Computed values

Compound; Space group; Case; Method; Remark; Result; measured
BiSbSe3; Cm; sheet, 1 layer; HSE06@PBE; doubtful; ionisation energy 6.2 eV; -
(010) ZnCdMgO3 surface; Cm; film thickness 10.0 Å; MACE-MPA-0 (machine-learned potential); -; surface formation energy 0.9 J m⁻²; -
Cu4Pt; R-3m; -; WC; -; density of states within about 0.4 eV of the Fermi energy 0.329 states/eV per atom; -
InGaO3; R3c; neutral In-on-Ga antisite, 40-atom cell, from the pure elements; DFT (LDA); doubtful: it includes the strain energy of another functional's geometry; E_form 0.9 eV; -
MgSn3O4; Amm2; nanosheet, 1-layer slab; vdW-DF; doubtful; ionisation energy 4.6 eV; -
YAl3N4; C2/m; (100) surface, 14.8 Å film; HSE06@PBE; -; E_vac − E_CBM 2.2 eV; -
(11-20) Ga3PAsSb surface; P3m1; film thickness 8.1 Å; DFT-PBE; -; E_vac − E_CBM 4.0 eV; -
HfPtS4; -; sheet; DFT-r2SCAN; -; computed band gap 1.1 eV; -
AgPdAl2; Fm-3m; Si substituting for Al, 12.5% Si; revPBE; -; density of states within about 0.4 eV of the Fermi energy 0.251 states/eV per atom; -
Bi2Pb2Sr2AsCl3; Cm; -; DFT-PBE; -; enthalpy of formation -1.1 eV/atom; -
ordered Mg0.75Cd0.25; Pm-3m; -; DFT-PBEsol; -; average volume per atom 21 Å3/atom; -
Sn2S3Se; Imm2; -; PW91; doubtful: it includes the strain energy of another functional's geometry; enthalpy of formation -0.4 eV/atom; -
(10-10) 2H-Si0.5Ge0.5 surface; -; H-passivated thin film, t = 10.1 Å; HSE06@PBE; -; computed band gap 1.5 eV; Si0.5Ge0.5 (alloy, amorphous): optical gap = 1.43 eV (film, hydrogenated a-Si,Ge:H, about 50 at.% Ge, magnetron sputtered, Tauc plot)
Al3InC3; P-6m2; neutral interstitial Al, 28-atom host supercell, chemical potentials taken from the elemental phases; LAK; doubtful: it includes the strain energy of another functional's geometry; E_form -0.7 eV; -
(001) PbI2 surface; P42/mnm; film thickness 7.1 Å; DFT (LDA); doubtful: it includes the strain energy of another functional's geometry; surface formation energy 0.3 J m⁻²; -
MgRbHBr2; Pmmm; neutral Br vacancy, 30-atom supercell; RPBE; doubtful: a missing or small moment may come from starting with too little spin, or none; "net μ_spin per cell 0.000 μB; largest local magnetic moment (spin contribution) 0.000 μB"; -
(0001) corundum-type In2S3 surface; -; film thickness 11.7 Å; HSE06+D3(BJ); -; computed band gap 1.7 eV; bulk In2S3 (β, I41/amd): band gap = 2.1 eV (indirect)
W3S4Se2; Cm; nanosheet, 1-layer slab; DFT-PBE; -; computed smallest valence-to-conduction band gap at the same k-point 1.853 eV; -
(010) CsO surface; Immm; film thickness 9.5 Å; HSE06@PBE; -; ionisation energy 3.6 eV; -
SnPb4Te5; R-3m; -; DFT-r2SCAN; -; computed smallest valence-to-conduction band gap at the same k-point 0.865 eV; Pb0.8Sn0.2Te (alloy, Fm-3m): band gap = 0.21 eV (300 K, p-type, near-surface region, from extrapolation of capacitance curve, electrolyte capacitance-voltage)
(010) Pt3Se4Te2 surface; C2/m; film thickness 5.8 Å; DFT-PBEsol; -; surface formation energy 0.9 J m⁻²; -
TiHfSnSr3O9; Amm2; -; MACE-MPA-0+D3(BJ) (machine-learned potential); -; enthalpy of formation -3.2 eV/atom; -
(001) TiLaGe2 surface; Cmcm; film thickness 4.1 Å; DFT (LDA); -; density of states within about 0.2 eV of the Fermi energy 1.417 states/eV per atom; -
ordered In0.5Ga0.5P; Cm; -; PBE+D3; doubtful: it includes the strain energy of another functional's geometry; enthalpy of formation -0.4 eV/atom; -